First-principles data

| Compound | Space group | Case | Functional | Remark | Result | experiment |
|---|---|---|---|---|---|---|
| ZrAgAl | P-6m2 | uniaxially strained by -0.75% along [0001] | r2SCAN meta-GGA | - | lattice constant a 4.512 Å; lattice constant c 3.162 Å; density 6.732 g/cm³; mean distance to the nearest neighbour 2.753 Å; shortest distance from Ag to its first shell of neighbours 2.605 Å; longest distance from Ag to its first shell of neighbours 2.605 Å | - |
| calcium ferrite-type CaAl2O4 | Pnma | - | r²SCAN+D3(BJ) | - | energy of formation -3.4 eV per atom | CaAl2O4 (orthorhombic): formation enthalpy -2326 kJ/mol, or -3.444 eV/atom |
| Cu2Ag2Al | I4/mmm | - | r²SCAN+SOC | - | calculated band gap 0.0 eV | - |
| ZrAgPdAl | F-43m | - | HSE06 hybrid DFT | - | density of states within about 0.2 eV of the Fermi level 0.305 states/eV per atom; mean Fermi velocity 5.878 10⁵ m/s | - |
| In3AlAs2P2 | Pmm2 | - | HSE06 hybrid DFT | - | volume 26 Å³ per atom | - |
| Zr2InC | R3m | - | PET-MAD-S 1.6 (machine-learned potential) | without LO-TO splitting | top optical phonon 533 cm⁻¹ | - |
| Mo3Rh2Co | P-6m2 | - | MACE-MPA-0 (machine-learned potential) | - | energy of formation 0.0 eV per atom | - |
| LaCuGa2Al | Imm2 | constrained to the LaPtGa2Al lattice | HISS+SOC | - | calculated band gap 0.0 eV | - |
| ZrCuInAl | Pmmm | - | r2SCAN meta-GGA | - | density of states within about 0.2 eV of the Fermi level 0.332 states/eV per atom; mean Fermi velocity 6.175 10⁵ m/s; Drude plasma energy (mean over directions) 4.716 eV; resistivity times mean free path, ρλ (mean over directions) 16.23 10⁻¹⁶ Ω m² | - |
| SnSiGe2 | P-4m2 | -1.5% equibiaxial strain in (001) | PET-OMat-S (machine-learned potential) | - | energy relative to the unstrained cell 3.431 meV/atom; mean in-plane stress, positive in tension -1.438 GPa | - |
| ZnCd3SSe2Te | Cm | uniaxially strained by +2% along [010] | HSE06 hybrid DFT | - | calculated smallest direct gap 1.445 eV; energy relative to the unstrained cell 1.723 meV/atom; uniaxial stress, positive in tension 0.985 GPa | - |
| Al2WMo | P4mm | - | HSE06 hybrid DFT | - | energy of formation -0.2 eV per atom | - |